cubic Ba2LuNpO6 (Fm-3m) by DFT-r2SCAN → energy above hull 0.0 meV/atom, cohesive energy 6.44 eV/atom, density 8.05 g/cm³, formation energy with spin-orbit coupling -3.471 eV/atom
TlSbP2Se6 (P21), 121Sb Mössbauer spectrum by r²SCAN+rVV10 → isomer shift against InSb (Sb) -6.28 mm/s, quadrupole coupling (Sb) 5.33 mm/s, field gradient Vzz (Sb) -12.2 ×10²¹ V/m², field gradient's asymmetry (Sb) 0.16
orthorhombic La3Te (Pnma) by r²SCAN+rVV10 → magnetisation 0.020 T, spin polarisation at Fermi level 9 %
triclinic RbAg2MnCl8 (P-1) by r²SCAN+U+rVV10 → distance to the next valence band of its spin 0.06 eV
rhombohedral YNi2Ge (R-3m) by DFT-r2SCAN → states at the Fermi level 0.58 per eV per atom
hexagonal Ti5GeSb3 (P63/mcm) by DFT-r2SCAN → permittivity at 633 nm (ε1) 2.7, permittivity at 633 nm (ε2) 16
C10H11NO8Zn (P21) by r²SCAN+rVV10 → formation energy -0.67 eV/atom
TiCu2Au3 (P4/mmm) by DFT-r2SCAN → nearest neighbours (Cu–Au) 2.65 Å, nearest neighbours (Ti–Au) 2.81 Å
tetragonal W2FeB2 (P4/mbm) by DFT-r2SCAN → mean Bader charge (W) 0.84 e, mean Bader charge (Fe) 0.26 e, mean Bader charge (B) -0.97 e
orthorhombic Sc5HfCo6 (Cmmm) by DFT-r2SCAN → site moments (Hf) -0.32 μB
trigonal Ba3Ir2H12 (P-3m1) by r²SCAN shifted to the HSE06 gap → onset of direct absorption at 1 per μm 4.53 eV, theoretical onset above band gap 0.13 eV, onset of direct absorption at 10 per μm 5.17 eV, direct absorption at 589 nm 0.00 per μm, efficiency of an ideal solar cell 0.5 μm thick by direct absorption 0.0 %
Y3PtCu3 (Imm2) by DFT-r2SCAN → bulk modulus 82 GPa